Simulation summary

1. ordered Cd₀.₈Zn₀.₂Te [I4̄], (120) surface: the study of adsorption in HSE06+D4 (starting from r2SCAN+rVV10's structures) adsorption energy of O by HSE06+D4 1.98 eV, adsorption energy of S by HSE06+D4 0.54 eV, adsorption energy of O less that of S by HSE06+D4 1.44 eV
2. AgZn₂InS₄ [Pmn2₁], (110) surface: the study of adsorption in HSE06+D4 (starting from r2SCAN's structures) adsorption energy of O by HSE06+D4 2.39 eV, adsorption energy of S by HSE06+D4 0.87 eV, adsorption energy of O less that of S by HSE06+D4 1.52 eV
3. YSn₂Ge [Cmcm], (041) surface: the study of adsorption in HSE06+D4 (starting from r2SCAN's structures) adsorption energy of O by HSE06+D4 -0.98 eV
4. ordered In₀.₈₇₅Al₀.₁₂₅As [F4̄3m], (110) surface: the study of adsorption in HSE06+D4 (starting from r2SCAN+rVV10's structures) adsorption energy of O by HSE06+D4 0.25 eV, adsorption energy of S by HSE06+D4 -0.27 eV, adsorption energy of O less that of S by HSE06+D4 0.52 eV
5. AgBiS₂ [C2/c], (1̄13) surface: the study of adsorption in HSE06+D4 (starting from r2SCAN+rVV10's structures) adsorption energy of O by HSE06+D4 1.87 eV, adsorption energy of S by HSE06+D4 0.54 eV, adsorption energy of O less that of S by HSE06+D4 1.32 eV
6. Zn2SnSiN4 [Pmn21], (010) surface, slab: large: the study of adsorption in HSE06+D4 (starting from r2SCAN+rVV10's structures) adsorption energy of O by HSE06+D4 2.61 eV, adsorption energy of S by HSE06+D4 0.02 eV, adsorption energy of O less that of S by HSE06+D4 2.59 eV
7. V₂Cd₂C [P3̄m1], (0001) surface, slab: large: the study of adsorption in HSE06+D4 (starting from r2SCAN's structures) adsorption energy of O by HSE06+D4 1.68 eV
8. Sc₂SiAs [I4₁/amd], (001) surface: the study of adsorption in HSE06+D4 (starting from r2SCAN's structures) adsorption energy of O by HSE06+D4 0.16 eV
9. AgAuSe [C2/m], (111̄) surface: the study of adsorption in HSE06+D4 (starting from r2SCAN's structures) adsorption energy of O by HSE06+D4 2.68 eV
10. Ba₄Sr₂C₉ [C2/m], (131̄) surface: the study of adsorption in HSE06+D4 (starting from r2SCAN's structures) adsorption energy of O by HSE06+D4 -0.65 eV, adsorption energy of S by HSE06+D4 -1.99 eV, adsorption energy of O less that of S by HSE06+D4 1.34 eV
11. Ta₃V₆Hg₂B₁₆ [R3̄m], (0001) surface: the study of adsorption in HSE06+D4 (starting from r2SCAN's structures) adsorption energy of O by HSE06+D4 2.42 eV
12. Ta₂Nb₃C₄ [C2/m], (312̄) surface: the study of adsorption in HSE06+D4 (starting from r2SCAN's structures) adsorption energy of O by HSE06+D4 -1.33 eV
13. ZnGa₂SiAs₄ [I4̄2m], (102) surface: the study of adsorption in HSE06+D4 (starting from r2SCAN's structures) adsorption energy of O by HSE06+D4 0.39 eV, adsorption energy of S by HSE06+D4 -0.25 eV, adsorption energy of O less that of S by HSE06+D4 0.64 eV